At the r2SCAN level, Co at the Fe position (next to 6 Fe, 4 Ti and 4 Zr) in Fe3Ti2Zr (space group P4/mmm, tetragonal) (1 in 12) shows an average DOS within approximately ±0.4 eV of the Fermi level of 0.730 states/eV per atom, a spin polarisation in the vicinity of the Fermi level of -14.40 % and a largest local magnetic moment (spin contribution) of 1.684 μB.

According to r2SCAN, Fe5CoNi2 (space group P1) (close pair) has an average DOS within approximately ±0.4 eV of the Fermi level of 0.678 states/eV per atom, a spin polarisation in the vicinity of the Fermi level of -59.82 %, a net spin magnetization integrated over the cell of 34.67 μB, a largest local magnetic moment (spin contribution) of 2.928 μB and an E_int of the pair (< 0 for attraction) of 0.133 eV.

According to PBEsol+D3, CGe3Si4 (space group Pmm2, orthorhombic) has an average DOS within approximately ±0.4 eV of the Fermi level of 0.098 states/eV per atom.

According to GFN1-xTB (tight binding), CGe4Si (space group I-4m2, tetragonal) has an average DOS within approximately ±0.4 eV of the Fermi level of 0.075 states/eV per atom.

According to AM05, Ba3Cu2Fe2O5Se2 (space group I4/mmm, tetragonal) (remark: not the ground state) has an average DOS within approximately ±0.4 eV of the Fermi level of 0.397 states/eV per atom, a spin polarisation in the vicinity of the Fermi level of -22.55 % and a largest local magnetic moment (spin contribution) of 3.259 μB.

At the r2SCAN level, the neutral Cl vacancy in a sheet of AgBrCl (36-atom cell) shows an average DOS within approximately ±0.4 eV of the Fermi level of 0.748 states/eV per atom.

According to mBEEF, AlB2-type vanadium diboride has an average DOS within approximately ±0.4 eV of the Fermi level of 0.366 states/eV per atom.

At the PBEsol level, Si at the Bi position in Au9Bi2La (space group C2/m, monoclinic) (1 in 6) shows an average DOS within approximately ±0.4 eV of the Fermi level of 0.420 states/eV per atom.

According to r2SCAN, BiIn2LiS2 (space group I-4m2, tetragonal) has an average DOS within approximately ±0.4 eV of the Fermi level of 0.097 states/eV per atom, a G_H of 15.79 GPa, a Young's modulus (Voigt–Reuss–Hill average) of 41.42 GPa, an elastic constant C11 of 73.79 GPa, an elastic constant C12 of 25.37 GPa and an elastic constant C13 of 30.52 GPa.

According to r²SCAN+rVV10, P substituting for C in Mo2BC (space group Cmcm) (1 in 8) has an average DOS within approximately ±0.4 eV of the Fermi level of 0.368 states/eV per atom.

According to LDA, Te at the S position (next to 1 Ag and 3 In) in AgInS2 (AIS) (space group Pmn21, orthorhombic) (1 in 16) has an average DOS within approximately ±0.4 eV of the Fermi level of 0.067 states/eV per atom.

At the HSE06 level, neutral antisite Ca on the Y sublattice in Ba2CaTe4Y (space group P2/m, monoclinic) (32-atom cell) shows an average DOS within approximately ±0.4 eV of the Fermi level of 0.249 states/eV per atom.

At the SOGGA level, RhSnZn (space group F-43m, cubic) shows an average DOS within approximately ±0.4 eV of the Fermi level of 0.466 states/eV per atom.

At the r2SCAN level, N5OZr6 (space group C2/m, monoclinic) shows an average DOS within approximately ±0.4 eV of the Fermi level of 0.345 states/eV per atom, a G_H of 136.9 GPa, a Young's modulus (Voigt–Reuss–Hill average) of 346.6 GPa, a Voigt-Reuss-Hill Poisson ratio ν_VRH of 0.266, an isotropic aggregate V_P of 7.694 km s⁻¹ and a polycrystalline transverse sound velocity of 4.346 km s⁻¹.

At the N12 level, the neutral vanadium vacancy in Ru2VZn (space group Fm-3m, cubic) (32-atom cell) shows an average DOS within approximately ±0.4 eV of the Fermi level of 0.912 states/eV per atom.

At the r2SCAN level, Mn at the Ti position in L12 Co3Ti (space group Pm-3m, cubic) (1 in 8) (remark: doubtful) shows an average DOS within approximately ±0.4 eV of the Fermi level of 0.741 states/eV per atom, a spin polarisation in the vicinity of the Fermi level of -81.00 %, a net spin magnetization integrated over the cell of 29.66 μB and a largest local magnetic moment (spin contribution) of 3.627 μB.